Simulation summary

Within HSE12, the Sn3Ba2O8 (110) surface (C2/m, no. 12) (t_film = 17.1 Å) is found to have an ionization potential of 6.19 eV.

The Bi_Si defect in NiSi (Pmmn, no. 59) (1 in every 16 substituted) was studied in SG4, where its density of states N(E) averaged over approximately E_F ± 0.4 eV equals 0.353 states/eV per atom.

Within HSEsol, the (11-20) surface of Ti2TaMo3 (P3m1) (9.1 Å film) (remark: doubtful: it includes the strain energy of another functional's geometry) is found to have a γ_surf of 2.75 J/m^2.

Within HSE06+D3(BJ), Cu4As4ClF19 (P1, no. 1) (remark: not the ground state) is found to have a computed electronic gap between occupied and empty levels of 4.081 eV and a maximum local spin moment of 0.842 μB.